{"formula": "NiAg2Al3", "sg": "#187", "case": "neutral Al self-interstitial, 24-atom cell, μi = μi(pure element)", "xc": "DFT (LDA)", "remark": "doubtful: it includes the strain energy of another functional's geometry", "defect formation enthalpy ΔHf [eV]": 0.91}
{"formula": "VMo2S4", "sg": "#2", "case": "W-for-Mo substitution, 1 of 8 replaced", "xc": "DFT (r2SCAN)", "remark": "doubtful: the cells may differ in a second way, such as a distortion that only some of them made, so their differences needn't come from the stated change", "density of states within about 0.4 eV of the Fermi energy [states/eV per atom]": 0.296, "largest local spin magnetic moment μ_spin [Bohr magnetons]": 2.074}
{"formula": "beryllium telluride", "sg": "#216", "case": "Fe-for-Be substitution, 1 of 16 replaced", "xc": "hybrid DFT (HSE06)", "calculated HOMO-LUMO energy gap ΔEHL [eV]": 1.205, "M_tot per cell [Bohr magnetons]": 4, "largest local spin magnetic moment μ_spin [Bohr magnetons]": 3.496}
{"formula": "Nb4Rh", "sg": "R-3m", "case": "neutral C interstitial, 35-atom cell, Nb-rich", "xc": "hybrid DFT (HSE06)", "remark": "doubtful: it includes the strain energy of another functional's geometry", "defect formation enthalpy ΔHf [eV]": -0.22}
{"formula": "Mg5In4Al", "sg": "#123", "xc": "optB88-vdW", "remark": "doubtful: it includes the strain energy of another functional's geometry", "formation energy [eV per atom]": -0.05}
{"formula": "Hf6PtP2(10-10) surface", "sg": "#189", "case": "19.0 Å thick film", "xc": "DFT (PBEsol)", "calculated bandgap [eV]": 0.00}
{"formula": "Y2PTe", "sg": "#166", "case": "As-for-P substitution, x_As = 14.3%", "xc": "r2SCAN-L", "density of states within about 0.4 eV of the Fermi energy [states/eV per atom]": 0.372}
{"formula": "Sc3In2AlN6", "sg": "#10", "case": "neutral In monovacancy, 24-atom cell, μi = μi(pure element)", "xc": "DFT (LDA)", "remark": "doubtful: it includes the strain energy of another functional's geometry", "defect formation enthalpy ΔHf [eV]": 4.68}
{"formula": "Na2Li2CaBi2", "sg": "#166", "xc": "DFT (PBEsol)", "calculated largest energy gap near the Fermi level [eV]": 0.429, "calculated HOMO-LUMO energy gap ΔEHL [eV]": 0.429}
{"formula": "TiNbSi2As2", "sg": "P4mm", "case": "V substituting for Ti, 1 in 4", "xc": "DFT (r2SCAN)", "density of states within about 0.4 eV of the Fermi energy [states/eV per atom]": 0.281}
{"formula": "InNiSb(110) surface", "sg": "#216", "case": "6.6 Å thick film", "xc": "DFT (PBEsol)", "surface formation energy [J/m²]": 0.79}
{"formula": "Hf3V2Se10", "sg": "#2", "xc": "PBEsol+DMFT", "largest local d moment surviving at long times in the paramagnet [Bohr magnetons]": 1.266, "largest instantaneous d-shell magnetic moment [Bohr magnetons]": 2.079}
{"formula": "Ba2CdSb2", "sg": "#36", "xc": "DFT (r2SCAN)", "average electron effective mass [mₑ]": 0.20}
{"formula": "Ru2PtNi(11-20) surface", "sg": "#160", "case": "5.3 Å thick film", "xc": "DFT (r2SCAN)", "density of states within about 0.2 eV of the Fermi energy [states/eV per atom]": 1.347}
{"formula": "NbCu2(10-10) surface", "sg": "#194", "case": "12.5 Å thick film", "xc": "r2SCAN+SOC", "remark": "doubtful: it includes the strain energy of another functional's geometry", "surface formation energy [J/m²]": 2.05}
{"formula": "AuAg2(100) surface", "sg": "#71", "case": "5.7 Å thick film", "xc": "hybrid DFT (HSE06)", "vacuum work function [eV]": 4.21}